{"compound": "NbSn2S6", "space_group": "C2/m", "method": "r²SCAN+D3(BJ)", "unit-cell edge length a [Å]": 13.28, "cell length b [Å]": 3.554, "unit cell dimension c [Å]": 8.718, "volumetric mass density [g cm⁻³]": 4.335, "nearest-neighbor distance averaged over all atoms [Å]": 2.507, "lattice parameter β (conventional cell) [deg]": 103.3}
{"compound": "pseudobrookite MgTi2O5", "system": "substitutional Zn impurity at the Ti site, site fraction 1/12", "method": "HSE06 hybrid DFT", "unit-cell edge length a [Å]": 3.730, "cell length b [Å]": 9.735, "unit cell dimension c [Å]": 10.00, "average of the 6 shortest interatomic distances from the doping site [Å]": 2.050, "ΔV/V (per-atom volumes) [%]": 0.734}
{"compound": "In2AlN2As", "space_group": "P3m1", "system": "substitutional Si impurity at the As site, site fraction 1/4", "method": "r2SCAN meta-GGA", "unit-cell edge length a [Å]": 3.651, "unit cell dimension c [Å]": 9.141, "average of the 4 shortest interatomic distances from the doping site [Å]": 2.437, "ΔV/V (per-atom volumes) [%]": -0.258}
{"compound": "orthorhombic CuGeO3", "space_group": "Pmma", "system": "Pt substituting for Cu, 1 in 6", "method": "r²SCAN+rVV10", "remark": "not the ground state", "unit-cell edge length a [Å]": 8.148, "cell length b [Å]": 2.964, "unit cell dimension c [Å]": 4.966, "average of the 4 shortest interatomic distances from the doping site [Å]": 2.021, "ΔV/V (per-atom volumes) [%]": 2.804}
{"compound": "ScAg3As2O8", "space_group": "C2/m", "system": "substitutional S impurity at the O site (site 1 of 3), site fraction 1/16", "method": "HSE06 hybrid DFT", "unit-cell edge length a [Å]": 9.439, "cell length b [Å]": 5.768, "unit cell dimension c [Å]": 7.287, "average distance from the dopant site to its nearest neighbor [Å]": 2.090, "ΔV/V (per-atom volumes) [%]": 3.653}
{"compound": "CdSn5O6", "space_group": "P1", "method": "r²SCAN+D3(BJ)", "unit-cell edge length a [Å]": 5.384, "cell length b [Å]": 5.819, "unit cell dimension c [Å]": 7.632}
{"compound": "Zr4C2O", "space_group": "P-1", "method": "r2SCAN meta-GGA", "unit-cell edge length a [Å]": 3.277, "cell length b [Å]": 5.685, "unit cell dimension c [Å]": 6.350}
{"compound": "stibnite Sb2S3", "space_group": "Pnma", "system": "Au substituting for Sb (5-fold site), 1 in 16", "method": "r²SCAN+rVV10", "unit-cell edge length a [Å]": 11.61, "cell length b [Å]": 3.806, "unit cell dimension c [Å]": 11.19, "average of the 5 shortest interatomic distances from the doping site [Å]": 2.513, "ΔV/V (per-atom volumes) [%]": 0.150}